Calculated properties

| Compound | Case | Method | Remark | net growth per cycle of copper at a deposition temperature of 400 °C [atoms/nm²] |
|---|---|---|---|---|
| thermal ALD of Cu on Cu(111) from [CuI]3, then Si2H6 | doses: 10 Pa for 2 s then 100 Pa for 10 s, with 5 s purges | a mean-field microkinetic model on RPBE//rev-vdW-DF2 (worse than guessing on published processes) | this model missed its lab check; growth may be false or begin too cold, as the functionals may put it too far downhill; unlimited, CVD-like growth from an endless supply of gas, with solid Cu15Si4 favoured | 28 |